gaseous NHF2, name: difluoroamine
functional: ωB97X-D3(BJ)
N-H distance: 1.027 Å
N-F distance (center to ligand): 1.386 Å
F-N-F angle: 104 degrees
F-N-H angle: 101 degrees

transition state of the gas-phase oxidative addition Pt(CH3)2(cod) + NH3 → PtH(CH3)2(NH2)(cod), singlet path; cod: 1,5-cyclooctadiene
functional: ωB97X-D3(BJ)
N-H distance (breaking bond): 1.60 Å
N-H Mayer bond order (breaking bond): 0.31
Pt-N distance (forming bond): 2.13 Å
Pt-N Mayer bond order (forming bond): 0.54
Pt-H distance (forming bond): 1.57 Å
Pt-H Mayer bond order (forming bond): 0.70

the transition state of the gas-phase oxidative addition Pt(CH3)2(CO)2 + NH3 → PtH(CH3)2(NH2)(CO)2, singlet path
functional: ωB97X-D3(BJ)
N-H distance (breaking bond): 1.51 Å
N-H Mayer bond order (breaking bond): 0.30
Pt-N distance (forming bond): 2.16 Å
Pt-N Mayer bond order (forming bond): 0.61
Pt-H distance (forming bond): 1.63 Å
Pt-H Mayer bond order (forming bond): 0.55

transition state for gas-phase oxidative addition of NH3 to Rh(CH2CHCH2)(CO) to give RhH(CH2CHCH2)(NH2)(CO), on the singlet surface
functional: ωB97X-D3(BJ)
N-H distance (breaking bond): 1.70 Å
N-H Mayer bond order (breaking bond): 0.36
Rh-N distance (forming bond): 2.02 Å
Rh-N Mayer bond order (forming bond): 0.66
Rh-H distance (forming bond): 1.54 Å
Rh-H Mayer bond order (forming bond): 0.68